Computed values

Q: What does r²SCAN-D4//ωB97X-D3(BJ) give for the dissociation of LuI2 into LuI and I in the gas phase (remark: not checked against measurements)?
A: The BDE at 0 K is 3.47 eV.

Q: What does r²SCAN-D4//ωB97X-D3(BJ) give for the gas-phase dissociation InFCl2 → InFCl + Cl (remark: not checked against measurements)?
A: The BDE at 0 K is 3.57 eV.

Task: estimate the B2GP-PLYP-D3(BJ)//ωB97X-D3(BJ) result for the gas-phase dissociation SnCl2(PMe3) → SnCl(PMe3) + Cl (remark: not checked against measurements).
Answer: BDE at 0 K 3.99 eV

Q: What does ωB97M-V//ωB97X-D3(BJ) give for the gas-phase dissociation SnH2(vinyl) → SnH2 + C2H3 (remark: not checked against measurements)?
A: The BDE at 0 K is 2.07 eV.

Task: estimate the B2GP-PLYP-D3(BJ)//ωB97X-D3(BJ) result for the gas-phase dissociation Sn(NHMe)(NEtMe) → Sn(NHMe) + NEtMe (remark: not checked against measurements).
Answer: BDE at 0 K 2.68 eV

Q: What does PBE0-D3(BJ)//ωB97X-D3(BJ) give for the dissociation of RuCl(OH) into Ru(OH) and Cl in the gas phase (remark: not checked against measurements)?
A: The BDE at 0 K is 4.24 eV.

Task: estimate the CCSD(T)//ωB97X-D3(BJ) result for the gas-phase dissociation SnMe(NH2) → SnMe + NH2 (remark: not checked against measurements).
Answer: BDE at 0 K 3.26 eV

Task: estimate the B2GP-PLYP-D3(BJ)//ωB97X-D3(BJ) result for the gas-phase dissociation InF3(NCMe) → InF3 + MeCN (NCMe: acetonitrile) (remark: not checked against measurements).
Answer: BDE at 0 K 1.18 eV

Q: What does PBE0-D3(BJ)//ωB97X-D3(BJ) give for the gas-phase dissociation MoO2(NMe2) → MoO(NMe2) + O (remark: not checked against measurements)?
A: The BDE at 0 K is 6.43 eV.

Q: What does PBE0-D3(BJ)//ωB97X-D3(BJ) give for cleavage of the SeH–NH2 bond in gas-phase SeH(NH2) (remark: not checked against measurements)?
A: The BDE at 0 K is 2.33 eV.

Q: What does B2GP-PLYP-D3(BJ)//ωB97X-D3(BJ) give for the gas-phase dissociation i-C3F7OCH3 → (CF3)2CFOCH2 + H (parent molecule: heptafluoroisopropyl methyl ether) (remark: not checked against measurements)?
A: The BDE at 0 K is 4.16 eV.

Q: What does B2GP-PLYP-D3(BJ)//ωB97X-D3(BJ) give for the dissociation of InH2(OH) into InH(OH) and H in the gas phase (remark: not checked against measurements)?
A: The BDE at 0 K is 2.84 eV.

Q: What does B2GP-PLYP-D3(BJ)//ωB97X-D3(BJ) give for the gas-phase dissociation Pd(acac)2 → Pd(acac) + acac (acac: acetylacetonato) (remark: not checked against measurements)?
A: The BDE at 0 K is 3.60 eV.

Task: estimate the CCSD(T)//ωB97X-D3(BJ) result for the gas-phase dissociation Bi(vinyl)3 → Bi(vinyl)2 + C2H3 (remark: not checked against measurements).
Answer: BDE at 0 K 2.40 eV

Q: What does r²SCAN-D4//ωB97X-D3(BJ) give for the gas-phase dissociation IrCp(CO)(CNMe) → IrCp(CNMe) + CO (CNMe: methyl isocyanide) (remark: not checked against measurements; a ground state's spin is unsure)?
A: The BDE at 0 K is 3.17 eV.

Q: What does ωB97M-V//ωB97X-D3(BJ) give for the gas-phase dissociation InMe(tBu) → InMe + tBu (remark: not checked against measurements)?
A: The BDE at 0 K is 0.65 eV.

Q: What does B2GP-PLYP-D3(BJ)//ωB97X-D3(BJ) give for the dissociation of SnF3(OH) into SnF2(OH) and F in the gas phase (remark: not checked against measurements)?
A: The BDE at 0 K is 4.58 eV.

Task: estimate the CCSD(T)//ωB97X-D3(BJ) result for the gas-phase dissociation SiCl(NH2)2 → Si(NH2)2 + Cl (remark: not checked against measurements).
Answer: BDE at 0 K 2.69 eV

Task: estimate the CCSD(T)//ωB97X-D3(BJ) result for the gas-phase dissociation SiF2(OiPr) → SiF(OiPr) + F (remark: not checked against measurements).
Answer: BDE at 0 K 4.49 eV

Task: estimate the PBE0-D3(BJ)//ωB97X-D3(BJ) result for the gas-phase dissociation Re(O)Me → ReO + CH3 (remark: not checked against measurements; a ground state's spin is unsure; lacks the spin-orbit correction).
Answer: BDE at 0 K 3.23 eV

Q: What does PBE0-D3(BJ)//ωB97X-D3(BJ) give for the gas-phase dissociation GaF3(thf) → GaF2(thf) + F (thf: tetrahydrofuran) (remark: not checked against measurements)?
A: The BDE at 0 K is 5.43 eV.

Task: estimate the ωB97M-V//ωB97X-D3(BJ) result for the gas-phase dissociation SnH2(AsH3) → SnH(AsH3) + H (remark: not checked against measurements).
Answer: BDE at 0 K 2.70 eV

Task: estimate the B2GP-PLYP-D3(BJ)//ωB97X-D3(BJ) result for the gas-phase dissociation RhMe3 → RhMe2 + CH3 (remark: not checked against measurements).
Answer: BDE at 0 K 2.53 eV

Task: estimate the PBE0-D3(BJ)//ωB97X-D3(BJ) result for the gas-phase dissociation Rh(NMe2)2 → Rh(NMe2) + NMe2 (remark: not checked against measurements).
Answer: BDE at 0 K 2.60 eV

Task: estimate the ωB97M-V//ωB97X-D3(BJ) result for the gas-phase dissociation SiI(OMe)2 → SiI(OMe) + OCH3 (remark: not checked against measurements).
Answer: BDE at 0 K 2.75 eV

Q: What does CCSD(T)//ωB97X-D3(BJ) give for the gas-phase dissociation TiEtCl3 → TiCl3 + C2H5 (remark: not checked against measurements; some of this molecule's thresholds have a large triples correction)?
A: The BDE at 0 K is 2.31 eV.

Task: estimate the ωB97M-V//ωB97X-D3(BJ) result for the dissociation of POF3 into POF2 and F in the gas phase (remark: not checked against measurements).
Answer: BDE at 0 K 6.05 eV

Task: estimate the B2GP-PLYP-D3(BJ)//ωB97X-D3(BJ) result for cleavage of the TaCl4–SiH3 bond in gas-phase Ta(SiH3)Cl4 (remark: not checked against measurements).
Answer: BDE at 0 K 2.05 eV

Q: What does CCSD(T)//ωB97X-D3(BJ) give for cleavage of the HOCO–CH3 bond in gas-phase AcOH (parent molecule: acetic acid) (remark: not checked against measurements)?
A: The BDE at 0 K is 4.04 eV.

Task: estimate the PBE0-D3(BJ)//ωB97X-D3(BJ) result for the gas-phase dissociation NiH(acac) → Ni(acac) + H (acac: acetylacetonato) (remark: not checked against measurements).
Answer: BDE at 0 K 2.33 eV

Task: estimate the B2GP-PLYP-D3(BJ)//ωB97X-D3(BJ) result for the gas-phase dissociation SiMe3(nPr) → SiMe3 + nPr (remark: not checked against measurements).
Answer: BDE at 0 K 3.72 eV

Task: estimate the CCSD(T)//ωB97X-D3(BJ) result for the splitting of BaCl(g) into atomic barium and atomic chlorine (remark: not checked against measurements).
Answer: BDE at 0 K 4.53 eV